{"compound": "[Fe(C3H7NO2)(OH)(H2O)4]2+ in water", "system": "octahedral, sextet, ligand bound by 1 carboxyl O, protonated at amine N; ligand, in any protonation state: β-alaninate", "method": "B3LYP-D4/C-PCM with no outer waters", "distance from the most positive H to its bonded O atom [Å]": 0.972, "E_ZPE [kJ mol⁻¹]": 587.7, "Fe coordination number": 6}
{"compound": "[Ge(OH)4] in water", "system": "tetrahedrally coordinated, S = 0 state", "method": "B3LYP-D4/C-PCM with no outer waters", "distance from the most positive H to its bonded O atom [Å]": 0.971, "E_ZPE [kJ mol⁻¹]": 140.5, "harmonic symmetric stretching wavenumber νs(Ge–ligand) [1/cm]": 674, "Ge coordination number": 4}
{"compound": "Cu(C6H6NO6)(H2O)²⁻ (aq)", "system": "roughly tetrahedral, singlet, ligand bound by 1 amine N and 2 carboxyl O; ligand, in any protonation state: nitrilotriacetate", "method": "B3LYP-D4/C-PCM with no outer waters", "distance from the most positive H to its bonded O atom [Å]": 0.969, "E_ZPE [kJ mol⁻¹]": 405.1, "Cu coordination number": 4}
{"compound": "aqueous [Fe(C2H4N4)(OH)(H2O)4]²⁺", "system": "octahedral, sextet, ligand bound by 1 ring N, protonated at ring N; ligand, in any protonation state: 3-amino-1,2,4-triazole", "method": "B3LYP-D4/C-PCM with no outer waters", "distance from the most positive H to its bonded O atom [Å]": 0.972, "E_ZPE [kJ mol⁻¹]": 497.3, "Fe coordination number": 6}
{"compound": "aqueous species Y(C6H4O2)(H2O)7⁺", "system": "capped square antiprismatic, singlet, ligand bound by 2 phenolic O; ligand, in any protonation state: catecholate", "method": "B3LYP-D4/C-PCM with no outer waters", "distance from the most positive H to its bonded O atom [Å]": 0.970, "E_ZPE [kJ mol⁻¹]": 670.0, "Y coordination number": 9}
{"compound": "H2P2O7²⁻ in aqueous solution", "system": "singlet, protonated at phosphoryl O ×2; ligand, in any protonation state: pyrophosphate", "method": "B3LYP-D4/C-PCM with no outer waters", "distance from the most positive H to its bonded O atom [Å]": 0.972, "E_ZPE [kJ mol⁻¹]": 131.8}
{"compound": "[Zn(OH)3(H2O)]⁻(aq)", "system": "distorted tetrahedral, singlet", "method": "B3LYP-D4/C-PCM with no outer waters", "distance from the most positive H to its bonded O atom [Å]": 0.971, "E_ZPE [kJ mol⁻¹]": 156.0, "Zn coordination number": 4}
{"compound": "[Cu(C2H2O2S)(H2O)2]⁻(aq)", "system": "distorted T-shaped, singlet, ligand bound by 1 thiol S; ligand, in any protonation state: thioglycolate", "method": "B3LYP-D4/C-PCM with no outer waters", "distance from the most positive H to its bonded O atom [Å]": 0.971, "E_ZPE [kJ mol⁻¹]": 236.9, "Cu coordination number": 3}
{"compound": "[YF(H2O)7]2+ in water", "system": "dodecahedral ligand environment, total spin 0", "method": "B3LYP-D4/C-PCM with no outer waters", "distance from the most positive H to its bonded O atom [Å]": 0.970, "E_ZPE [kJ mol⁻¹]": 443.3, "Y coordination number": 8}
{"compound": "[Ru(NH3)3(OH)(H2O)2]2+ in water", "system": "octahedral, S = 1/2", "method": "B3LYP-D4/C-PCM with no outer waters", "distance from the most positive H to its bonded O atom [Å]": 0.972, "E_ZPE [kJ mol⁻¹]": 478.8, "Ru coordination number": 6}
{"compound": "[Al(C3H2O4)2(H2O)2]⁻(aq)", "system": "octahedral, singlet, ligand bound by 4 carboxyl O; ligand, in any protonation state: malonate", "method": "B3LYP-D4/C-PCM with no outer waters", "distance from the most positive H to its bonded O atom [Å]": 0.972, "E_ZPE [kJ mol⁻¹]": 423.5, "Al coordination number": 6}
{"compound": "aqueous [MoO3(C2H5O2)]⁻", "system": "tetrahedral, singlet, ligand bound by 1 alcohol O, protonated at alcohol O; ligand, in any protonation state: ethylene glycol", "method": "B3LYP-D4/C-PCM with no outer waters", "distance from the most positive H to its bonded O atom [Å]": 0.977, "E_ZPE [kJ mol⁻¹]": 220.1, "Mo coordination number": 4}
{"compound": "WO2F2(OH)2²⁻ (aq)", "system": "distorted octahedral singlet complex", "method": "B3LYP-D4/C-PCM with no outer waters", "distance from the most positive H to its bonded O atom [Å]": 0.969, "E_ZPE [kJ mol⁻¹]": 93.6, "W coordination number": 6}
{"compound": "aqueous-phase [Fe(C3H4N2)2(H2O)4]3+", "system": "octahedral, sextet, ligand bound by 2 ring N, protonated at ring N ×2; ligand, in any protonation state: pyrazole", "method": "B3LYP-D4/C-PCM with no outer waters", "distance from the most positive H to its bonded O atom [Å]": 0.973, "E_ZPE [kJ mol⁻¹]": 646.5, "Fe coordination number": 6}
{"compound": "aqueous species Ag(H2O)5⁺", "system": "trigonal bipyramid, spin singlet", "method": "B3LYP-D4/C-PCM with no outer waters", "remark": "a structure keeps a stray imaginary mode", "distance from the most positive H to its bonded O atom [Å]": 0.970, "E_ZPE [kJ mol⁻¹]": 302.8, "harmonic symmetric stretching wavenumber νs(Ag–ligand) [1/cm]": 212, "Ag coordination number": 5}
{"compound": "[Fe(NH2OH)(H2O)5]2+ in water", "system": "octahedral, quintet, ligand bound by 1 O on N, protonated at amine N; ligand, in any protonation state: hydroxylamine", "method": "B3LYP-D4/C-PCM with no outer waters", "distance from the most positive H to its bonded O atom [Å]": 0.971, "E_ZPE [kJ mol⁻¹]": 432.9, "Fe coordination number": 6}